Simulation summary

With rev-vdW-DF2, we obtain for an ordered monolayer of the phosphonic acid C12H27O3P (R-PO(OH)2 → RPO3H* + ½ H2, R = dodecyl) on bare Ru(0001) (3.97 molecules per nm², 1 per cell) a total number of gauche linkages in the tails of 0 per cell, a mean count of surface attachment bonds of 3 per molecule and a mean bonding distance between oxygen in the molecule and ruthenium in the surface of 2.26 angstrom.
Calculations on interstitial Ta in α-Al2O3 (R-3c) (net spin 2 μB at charge +1 and 1 μB at charge 0) with HISS (remark: from an extrapolated curve; such barriers missed their lab check, and real ones can be far lower) yield an electron capture barrier Eb (classical, CCD, initial charge state q = +1) of 0.04 eV.
Calculations on single F atom on free-standing 1H-MoS2 (monolayer), two S vacancies, one per face, at the shortest possible distance with r²SCAN+rVV10 (remark: r2SCAN+rVV10 missed the one such barrier measured; bonds of the sheet break open; only between two bound sites, not for getting free; leaving the opening costs more) yield a through-sheet diffusion barrier measured from the landing position of 2.12 eV.
Calculations on an arsenic-on-oxygen substitution in rhombohedral yttrium oxyfluoride with G0W0 from r²SCAN + r²SCAN relaxation energies (remark: a charge may not be stable; the host's gap may be too narrow; not converged with the cell's size; not checked against measurements) yield a trap level Et − Ev (0/+) of 3.71 eV and a trap level Et − Ev (−/0) of 3.90 eV.